Computed values

Sr₂Ru₃O₁₀ (C2/m) by r2SCAN => ρ 5.32 g/cm^3, E_hull (compound itself excluded from the hull) 77 meV atom⁻¹, E_coh 5.04 eV atom⁻¹
Y₄GeS₂Br₄ (P3̄m1) by r2SCAN => ρ 4.15 g/cm^3, E_hull (compound itself excluded from the hull) 62 meV atom⁻¹, E_coh 4.85 eV atom⁻¹
BaNi2As4 (Immm) by r2SCAN => ρ 6.25 g/cm^3, E_hull (compound itself excluded from the hull) 53 meV atom⁻¹, E_coh 3.81 eV atom⁻¹, total DOS at the Fermi energy 0.27 per eV per atom
TlMn₂CrO₆ (P1̄) by r²SCAN+rVV10 => ρ 5.94 g/cm^3, E_hull (compound itself excluded from the hull) 69 meV atom⁻¹, E_coh 4.95 eV atom⁻¹
La2Ti2Ge2O11 (C2/m) by r2SCAN => ρ 5.85 g/cm^3, E_coh 6.24 eV atom⁻¹
CsTiF₄ (Pmma) by r²SCAN+rVV10 => ρ 4.21 g/cm^3, E_hull (compound itself excluded from the hull) -32 meV atom⁻¹, E_coh 5.11 eV atom⁻¹
Tl₅Zn₂F₁₃ (I4/mmm) by r2SCAN => ρ 8.04 g/cm^3, E_hull (compound itself excluded from the hull) 37 meV atom⁻¹, E_coh 3.39 eV atom⁻¹
TlInSb₂O₈ (Imm2) by r²SCAN+rVV10 => ρ 7.63 g/cm^3, E_coh 4.27 eV atom⁻¹